Task: estimate the PET-OMat-S (machine-learned potential) result for MgZnSeTe [R3m].
Answer: volume 28.4 Å³/atom

Q: What does MACE-MPA-0 (machine-learned potential) give for LaMnFe [Imma]?
A: The volume is 17.8 Å³/atom.

Q: What does MACE-MPA-0 (machine-learned potential) give for Ge₃Si [Cm] (+6.75% shear, axes [001] and [010])?
A: The energy relative to the unstrained cell is 17.68 meV/atom and the shear stress is 3.699 GPa.

Task: estimate the PBEsol result for CaCl₂ [Fm3̄m].
Answer: density 2.530 g/cm³, mean distance to the nearest neighbour 2.870 Å, lattice constant a 6.629 Å and mean distance from the Ca site to its 8 nearest neighbours 2.870 Å
As measured, CaCl2 (hydrophilite, Pnnm) has a density of 2.2 g/cm³ (X-ray).

Q: What does r2SCAN give for KFe₃Al₈O₁₇ [Cm]?
A: The magnetic moment is 0.17 μB/atom.

Task: estimate the PBEsol result for Chevrel-phase NaMo₆Se₈ (+1.2% equibiaxial strain in (0001)).
Answer: strain normal to the (0001) plane -0.565 %

Task: estimate the PET-OMat-S (machine-learned potential) result for Co₂RuSi₆ [P3̄m1] (remark: without LO-TO splitting).
Answer: highest zone-center phonon 356 cm-1

Q: What does PBE+D3(BJ) give for TiSnS₄ [P2/m] (fixed ZrSnS₄ cell)?
A: The calculated band gap is 0.00 eV.

Task: estimate the r2SCAN result for CdSe [P6₃/mmc].
Answer: formation energy -0.66 eV/atom
Measurements on CdSe (α, P63mc) find a formation enthalpy of -136.6 kJ/mol, or -0.7079 eV/atom (298.15 K, emf).

Q: What does PET-OMat-S (machine-learned potential) give for GaAlN₂ [P3m1]?
A: The formation energy is -0.99 eV/atom.

Task: estimate the PET-OMat-S (machine-learned potential) result for Pb₂SiGe₃ [P3m1].
Answer: elastic constant C44 19.23 GPa, Poisson's ratio (Hill average) 0.284, longitudinal speed of sound in a polycrystal 3.443 km/s, transverse speed of sound in a polycrystal 1.892 km/s and elastic Debye temperature 203.7 K

Task: estimate the PBE result for ZrSi3O8 [C2/m].
Answer: calculated smallest direct gap 3.014 eV